| formula | space group | case | theory | remark | result |
|---|---|---|---|---|---|
| Zr10Ta7C16O2 | P-3m1 | - | DFT-r2SCAN | - | density 9.37 g/cm³; energy above competing phases 35 meV/atom; cohesive energy 7.98 eV/atom; states at Fermi level 0.24 per eV per atom |
| Ra6Pt2Se | C2/m | - | DFT-r2SCAN | - | theoretical band gap 0.0 eV |
| LiMgPtAl | F-43m | (210) surface | DFT-r2SCAN | - | work function 3.7 eV |
| PbCdBr4 | I41/a | - | r2SCAN+rVV10 | - | bulk modulus 34 GPa |
| Dy2Ru2GaSi3 | P21/m | - | DFT-PBEsol | 4f moments left out | net moment 0.0 μB/atom |
| Bi2CuO4 | P-1 | - | r2SCAN+U+rVV10 | - | bulk modulus 77 GPa |
| TaNi2Cu | C2/m | - | DFT-r2SCAN | - | volume 13 Å³/atom |
| Nb2Fe3Co9P7 | P-6 | - | DFT-r2SCAN | - | shear modulus 123 GPa; Young's modulus 315 GPa |
| AuAlTe2 | I-42d | (100) surface | r2SCAN+rVV10 | - | surface energy 0.3 J/m2 |
| Hf2MnIr(331) surface | Fm-3m | NSP calculation | DFT-r2SCAN | - | surface energy 2.8 J/m2 |
| CsCuSiTe2S | C2221 | - | r2SCAN+rVV10 | - | density 4.59 g/cm³; cohesive energy 3.54 eV/atom |
| V2Tc2CoSi | P-3m1 | - | DFT-r2SCAN | - | volume 13 Å³/atom |